First-principles data

orthorhombic zinc silicon nitride (Pna2_1, No. 33), uniaxially strained by -3% along [010], zero transverse strain by DFT-PBEsol -> conduction-band effective mass 0.35 m_0
Al8P7As (Cm, No. 8) by DFT-PBE (remark: doubtful) -> conduction-band effective mass 0.22 m_0
Li2ZrF6 (P-31m), +1% biaxial strain in the (0001) plane by RPBE (remark: doubtful) -> conduction-band effective mass 4.94 m_0
WMoS2Se2 (Pm, No. 6), -1.5% equibiaxial strain in (001) by GFN1-xTB (tight binding) -> conduction-band effective mass 0.71 m_0
Ruddlesden-Popper Sr2ZrO4 (I4/mmm), +0.8% biaxial strain in the (001) plane by RPBE (remark: doubtful) -> conduction-band effective mass 0.57 m_0
titanium orthosilicate (Cmmm, No. 65) by DFT (LDA) -> conduction-band effective mass 0.78 m_0
akimotoite (MgSiO3) (R-3), -3% biaxial strain in the (0001) plane by mBJ -> conduction-band effective mass 0.45 m_0
Hf3ZrO8 (P-42m, No. 111), -3% axial strain in the [001] direction by DFT-PBEsol -> conduction-band effective mass 0.77 m_0
BaSr2Zr3O9 (P4/mmm) by DFT-PBEsol -> conduction-band effective mass 0.49 m_0
indium gallium zinc oxide (R3m, No. 160), +0.5% axial strain in the [11-20] direction by PBE+D3(BJ) -> conduction-band effective mass 0.18 m_0 [measured: unstrained InGaZnO4 (amorphous): electron mass = 0.34 m_e]
Y2InGaO6 (R3, No. 146), P = 4 GPa by DFT-r2SCAN -> conduction-band effective mass 0.37 m_0
GaAl2As3 (Imm2, No. 44) by DFT-PBEsol (remark: doubtful) -> conduction-band effective mass 0.08 m_0